First-principles data

| Crystal | Symmetry | System | Functional | Remark | Result |
|---|---|---|---|---|---|
| CoCu2 | Fm-3m, #225 | - | MACE-MPA-0 (machine-learned potential) | - | G_VRH 4.10 GPa; polycrystalline Young's modulus (Hill) 12.11 GPa; elastic modulus C11 94.54 GPa; elastic modulus C12 84.82 GPa; elastic modulus C44 3.66 GPa; polycrystalline Poisson's ratio ν (Hill average) 0.477 |
| indium monoxide | I4/mmm, #139 | lead-on-indium substitution, with 10% lead | HSE06 hybrid DFT | doubtful: the moment doesn't fit the electron count, so bands are partly filled on this k-mesh | calculated widest band gap in the vicinity of the Fermi level 0.596 eV; calculated E_gap (HOMO-LUMO) 0.000 eV; total spin magnetic moment of the cell 0.750 Bohr magnetons; max. atomic spin moment ms 0.221 Bohr magnetons |
| Ti2Pt3Pd3 | P63/mmc, #194 | neutral platinum-on-palladium antisite, 48-atom host supercell | r2SCAN meta-GGA | - | mean outward displacement of first-shell atoms from the defect site 0.001 angstrom; maximum displacement of a host atom from its unrelaxed position 0.014 angstrom |
| BaSrMgIn | F-43m | (110) surface, 11.7 Å film | HSE06 hybrid DFT | - | average DOS within approximately ±0.2 eV of the Fermi level 0.514 states/eV per atom |